DFT results

crystal, space group, functional, volume [Å3/atom]
Hf3ZrTeS4Se3, Cm, PBE+D3(BJ), 23.8
SiC3, P-4m2, MEAM (force field), 7.0
CaCo2P2, No. 139, PET-OMat-S (machine-learned potential), 14.2
Co3PdGe4, No. 12, DFT-PBE, 14.2